DFT results

| crystal | space group | system | functional | result | experiment |
|---|---|---|---|---|---|
| MnV2O5 | Cmcm | - | r2SCAN+rVV10 | density ρ 3.82 g/cc; formation energy ΔE_cp relative to the most competing phases 51 meV/atom; E_coh per atom 5.95 eV/atom | - |
| hexagonal Ge2Sb2Te5 | P-3m1 | - | r2SCAN+D4 | density ρ 6.17 g/cc; formation energy ΔE_cp relative to the most competing phases 30 meV/atom; total density of states (TDOS) at E_F 0.05 per eV per atom | density 6.441 g/cm³ (trigonal, X-ray density) |
| rock-salt TiC | Fm-3m | - | r2SCAN+rVV10 | density ρ 4.93 g/cc; formation energy ΔE_cp relative to the most competing phases -54 meV/atom; E_coh per atom 7.33 eV/atom; total density of states (TDOS) at E_F 0.12 per eV per atom | density 4.94 g/cm³ (cubic, single crystal, 298 K), cohesive energy 328 kcal/mol, or 7.11 eV per atom |
| TaAu2 | Immm | - | DFT (r2SCAN) | density ρ 18.57 g/cc; formation energy ΔE_cp relative to the most competing phases 44 meV/atom; E_coh per atom 4.99 eV/atom; total density of states (TDOS) at E_F 0.33 per eV per atom | - |
| Cr4Re | I4/m | - | DFT (r2SCAN) | density ρ 10.17 g/cc; formation energy ΔE_cp relative to the most competing phases 73 meV/atom; E_coh per atom 4.23 eV/atom; total density of states (TDOS) at E_F 0.51 per eV per atom | - |
| Rh4GaGe3 | R3 | - | DFT (r2SCAN) | density ρ 10.15 g/cc; formation energy ΔE_cp relative to the most competing phases 57 meV/atom; E_coh per atom 5.07 eV/atom; total density of states (TDOS) at E_F 0.61 per eV per atom | - |
| thallium gallium telluride (TlGaTe2) | I4/mcm | spin polarization neglected | DFT (r2SCAN) | density ρ 7.07 g/cc; E_coh per atom 2.41 eV/atom; total density of states (TDOS) at E_F 0.085 per eV per atom | - |
| Sc16Ge7SbSe32 | P-43m | - | HSEsol | density ρ 4.57 g/cc; formation energy ΔE_cp relative to the most competing phases 116 meV/atom | - |
| FeNi7 | P4/mmm | - | DFT (r2SCAN) | density ρ 9.08 g/cc; formation energy ΔE_cp relative to the most competing phases 12 meV/atom; E_coh per atom 4.71 eV/atom; total density of states (TDOS) at E_F 1.02 per eV per atom | - |
| LiGaS2 | Pna21 | - | r2SCAN+rVV10 | density ρ 2.95 g/cc; formation energy ΔE_cp relative to the most competing phases -97 meV/atom; E_coh per atom 3.89 eV/atom | density 2.94 g/cm³ (calculated X-ray density) |
| FePd6In | P4/mmm | - | DFT (r2SCAN) | density ρ 11.05 g/cc; formation energy ΔE_cp relative to the most competing phases 18 meV/atom; E_coh per atom 4.26 eV/atom; total density of states (TDOS) at E_F 0.58 per eV per atom | - |
| Ta2BeSi | P21/m | - | DFT (r2SCAN) | density ρ 11.90 g/cc; formation energy ΔE_cp relative to the most competing phases -62 meV/atom; E_coh per atom 6.70 eV/atom; total density of states (TDOS) at E_F 0.20 per eV per atom | - |